Compound & Space group & System & Theory & Remark & Result \\
\hline
tetragonal Ba$_{2}$Mg$_{4}$Ni$_{2}$ZnCd & P4mm & - & GGA-PBEsol & without LO-TO splitting & highest zone-center phonon frequency 246 cm⁻¹ \\
orthorhombic Sr$_{2}$MnF$_{6}$ & Cmce & - & GGA-PBEsol & - & formation energy -3.32 eV per atom \\
monoclinic Cu$_{2}$HgAl$_{2}$S$_{5}$ & Cc & - & r²SCAN & doubtful: it includes the strain energy of another functional's geometry & formation energy -0.77 eV per atom \\
orthorhombic Fe$_{2}$Pt$_{2}$Ni$_{3}$ & Cmmm & uniaxially strained by +1% along [100], zero transverse strain & r²SCAN & - & net magnetic moment 1.23 μB per atom \\